Calculated properties

When LiAuF2 (R-3m) is calculated with QSGW, the computed E$_g$ (direct) is 4.798 eV.

We ran DSH on NaBaOH (P4/nmm) and found that its computed E$_g$ (direct) is 4.236 eV.

We ran DFT-HSE06 on RbAlSe2O8 (P-3m1) (at 8 GPa) and found that its computed E$_g$ (direct) is 5.437 eV.

When BeMgO$_2$ (I$\bar{4}$2d) is calculated with DFT-HSE06, the computed E$_g$ (direct) is 6.530 eV.

When Li2CuBiS4 (Pc) is calculated with DFT-HSE06, the computed E$_g$ (direct) is 0.911 eV.

When Ba3SnS4 (Pmm2) is calculated with GLLB-SC, the computed E$_g$ (direct) is 1.769 eV.

We ran DFT-HSE06 on Os$_2$Sb$_2$TeS (P$\bar{1}$) (under uniaxial strain of -1.2% in the [010] direction) and found that its computed E$_g$ (direct) is 1.474 eV.

When C$_6$HF$_2$N$_3$O$_6$ (C2) is calculated with PBE0, the computed E$_g$ (direct) is 5.197 eV.

We ran HSE06+D3 on C16H11BrO (P21/c) (at 3 GPa) and found that its computed E$_g$ (direct) is 2.499 eV and its directionally averaged hole effective mass (harmonic mean) is 2.535 m0.

We ran B3LYP on TiPtS2Se2 (P-3m1) (-0.75% biaxial strain in the (11-20) plane) and found that its computed E$_g$ (direct) is 0.707 eV.

We ran DFT-HSE06 on Rb2Pb2AsP (R3m) (on the lattice of Cs2Pb2AsP) and found that its computed E$_g$ (direct) is 0.870 eV and its directionally averaged hole effective mass (harmonic mean) is 0.455 m0.

When NaClF (I4/mmm) (under biaxial strain of -0.8% in the (110) plane) is calculated with DFT-PBEsol, the computed E$_g$ (direct) is 2.155 eV.

When Ba2GeTe3 (P-3m1) (on the lattice of Ba2SnTe3) is calculated with DFT (LDA), the computed E$_g$ (direct) is 1.146 eV.

We ran optB88-vdW on cyclododecasulfur (S) (external pressure of 4.5 GPa) and found that its computed E$_g$ (direct) is 1.788 eV.

We ran GW (G0W0@HSE06) on PbZrO$_3$ (Amm2) ([100], [010] shear strain component = +3%) and found that its computed E$_g$ (direct) is 4.279 eV.

We ran DFT-HSE06 on MgCd$_5$Se$_6$ (P$\bar{6}$2m) and found that its computed E$_g$ (direct) is 1.455 eV.

We ran evGW@r2SCAN on hexagonal Na$_2$CO$_3$ (under biaxial strain of -1% in the (0001) plane) and found that its computed E$_g$ (direct) is 7.211 eV.

When PbGe$_2$SSe$_2$ (Imm2) (external pressure of 2 GPa) is calculated with DFT-HSE06, the computed E$_g$ (direct) is 0.472 eV and the median optical excitation energy is 2.850 eV.

When RuO$_4$ (C2/c) (under biaxial strain of -1% in the (001) plane) is calculated with DD-r2SCANH, the computed E$_g$ (direct) is 4.705 eV.

When BaMg$_2$Si$_2$O$_7$ (C2/c) (under biaxial strain of +4.5% in the (001) plane) is calculated with DSH, the computed E$_g$ (direct) is 8.471 eV.

When Ca$_8$BiAsTe$_4$Br$_2$ (C222) is calculated with CAM-B3LYP, the computed E$_g$ (direct) is 4.023 eV.

We ran WC on Sr2SnH8 (C2/m) and found that its computed E$_g$ (direct) is 2.421 eV.

We ran N12-SX on Sc$_3$AlIn$_2$F$_{14}$ (Imm2) and found that its computed E$_g$ (direct) is 4.696 eV and its median optical excitation energy is 10.04 eV.

When MgZn$_3$Se$_3$Te (Amm2) is calculated with DFT-HSE06, the computed E$_g$ (direct) is 2.120 eV and the directionally averaged hole effective mass (harmonic mean) is 0.301 m0.